Task: estimate the DFT-r2SCAN result for the cubic TaN(111) surface [No. 225] (Ta termination, N site 1.11 Å deeper than the outermost atom, 17.8 Å slab with N-terminated back face, cleaved at a 1.27 Å interplanar gap, geometry optimized with 1×1 periodicity) (remark: in r2SCAN the structure is unstable, or nearly so, even before it's strained; may depend on the slab's thickness; the slab may have begun to change phase, so it may depend on the thickness; the clean faces are a reconstruction, which may need heat to form; the slab has begun to turn into another phase).
Answer: outward displacement from the ideal bulk position 0.32 angstrom, displacement parallel to the surface from the ideal bulk site 1.77 angstrom, partial charge from Bader analysis -1.89 e and closest N-Ta contact 2.11 angstrom

Task: estimate the DFT-PBEsol result for the non-close-packed step running along [112̄] on the (111) surface of cubic Co [No. 225] (vicinal (354), 9.8 Å terraces, step height 1 ML, no reconstruction, Co site with CN = 8 for r_cut = 2.94 Å).
Answer: atomic shift from the bulk-truncated position perpendicular to the vicinal plane (positive toward the vacuum) -0.09 angstrom, average bond length change relative to bulk -1.6 %, occupied d-band center relative to the Fermi level -2.03 eV and site-resolved magnetic moment 1.73 μB

Q: What does DFT-PBEsol give for a kink in the [11̄1]-oriented step on the (110) surface of cubic Ta [No. 229] (non-reconstructed (13 11 4̄) vicinal slab, 9.5 Å kink separation, 9.6 Å terrace width, mean for 12-coordinate tantalum atoms counting bonds up to 3.41 Å)?
A: The atomic shift from the bulk-truncated position perpendicular to the vicinal plane (positive toward the vacuum) is 0.06 angstrom, the average bond length change relative to bulk is -0.3 % and the occupied d-band center relative to the Fermi level is -1.67 eV.

Q: What does DFT-r2SCAN give for the hexagonal ZnS(101̄0) surface [No. 186] (wurtzite, 19.8 Å thick slab, relaxed (1×1) surface cell, cleaved between planes 2.20 Å apart, each face terminated by Zn and S, S atom 1.24 Å below the topmost atom)?
A: The outward displacement from the ideal bulk position is -0.01 angstrom, the displacement parallel to the surface from the ideal bulk site is 0.01 angstrom, the partial charge from Bader analysis is -0.93 e and the closest S-Zn contact is 2.286 angstrom.

Q: What does DFT-PBEsol give for a kink in the step along [1-10] on the (110) surface of Rh [Fm-3m] (unreconstructed, from the vicinal (10 11 -2) surface with kinks 10.7 Å apart and terraces 9.9 Å wide, for the Rh atom with 10 neighbours within 3.20 Å)?
A: The atomic shift from the bulk-truncated position perpendicular to the vicinal plane (positive toward the vacuum) is 0.01 angstrom, the average bond length change relative to bulk is -0.5 % and the occupied d-band center relative to the Fermi level is -2.78 eV.

Task: estimate the DFT-r2SCAN result for the orthorhombic Rh₂Si(001) surface [No. 62] (Co₂Si-type structure (b < a < c), 22.1 Å slab relaxed in a 1×1 cell, cleaved between atomic planes 0.80 Å apart, Rh-terminated on both sides, Si atom 0.57 Å below the outermost atom) (remark: r2SCAN probably overstates the clean faces' magnetism).
Answer: outward displacement from the ideal bulk position -0.08 angstrom, displacement parallel to the surface from the ideal bulk site 0.02 angstrom, partial charge from Bader analysis 0.99 e and closest Si-Rh contact 2.375 angstrom

Task: estimate the DFT-PBEsol result for the open step along [11-2] on the Ti-ended (111) surface of TiN [Fm-3m] (unreconstructed, one layer high, from the vicinal (375) surface with terraces 7.4 Å wide, lowest-energy edge termination in PBEsol at midway chemical potentials, whose least coordinated atom is Ti with 3 neighbours, with 1 more N atom per period than the crystal and its terraces would have, for the N atom with 5 neighbours within 2.53 Å).
Answer: atomic shift from the bulk-truncated position perpendicular to the vicinal plane (positive toward the vacuum) 0.06 angstrom and average bond length change relative to bulk -2.0 %

Task: estimate the DFT-PBEsol result for the ledge along [11̄2] on the (110)-oriented surface of cubic Ir [No. 225] (vicinal (13 11 1̄), 13.3 Å terraces, step height 1 ML, no reconstruction, Ir site with CN = 10 for r_cut = 3.25 Å).
Answer: atomic shift from the bulk-truncated position perpendicular to the vicinal plane (positive toward the vacuum) 0.03 angstrom, average bond length change relative to bulk -0.4 % and occupied d-band center relative to the Fermi level -3.40 eV

Q: What does DFT-r2SCAN give for the cubic InP(100) surface [No. 216] (P atom 1.32 Å below the topmost atom on the In-terminated side of a relaxed 20.7 Å thick (1×1) slab, other side P-terminated, cleaved between planes 1.48 Å apart) (remark: the clean faces are a reconstruction, which may need heat to form; may depend on the slab's thickness)?
A: The outward displacement from the ideal bulk position is 0.06 angstrom, the displacement parallel to the surface from the ideal bulk site is 0.01 angstrom, the partial charge from Bader analysis is -0.97 e, the closest P-In contact is 2.582 angstrom and the site-resolved magnetic moment is 0.06 μB.

Task: estimate the DFT-r2SCAN result for the hexagonal Ti₂AlN(101̄0) surface [No. 194] (MAX-phase structure, 15.5 Å slab, relaxed in the 1×1 cell, a corrugated cut whose sides interlock by 0.86 Å, with Al outermost on both sides, for the Ti atom 0.79 Å below the outermost atom).
Answer: outward displacement from the ideal bulk position -0.15 angstrom, displacement parallel to the surface from the ideal bulk site 0.01 angstrom, partial charge from Bader analysis 1.18 e and closest Ti-N contact 2.031 angstrom

Task: estimate the DFT-r2SCAN result for the (10-11) surface of Zr [P63/mmc] (17.3 Å slab, relaxed in the 1×1 cell, cut between atomic planes 2.06 Å apart, for the outermost Zr atom) (remark: r2SCAN probably overstates the clean faces' magnetism).
Answer: outward displacement from the ideal bulk position -0.10 angstrom, displacement parallel to the surface from the ideal bulk site 0.07 angstrom, nearest-neighbour Zr-Zr distance 3.102 angstrom and site-resolved magnetic moment 0.20 μB

Task: estimate the DFT-PBEsol result for the ledge along [11̄1] on the (110)-oriented surface of WSi₂ (C11b structure, unreconstructed single-layer step from the (4 3 1̄) vicinal with 13.7 Å terraces, PBEsol lowest-energy edge termination at midway chemical potentials, least-coordinated atom Si (5 neighbours), stoichiometric, mean over the Si atoms with 8 neighbours within 3.13 Å).
Answer: atomic shift from the bulk-truncated position perpendicular to the vicinal plane (positive toward the vacuum) 0.02 angstrom and average bond length change relative to bulk 0.1 %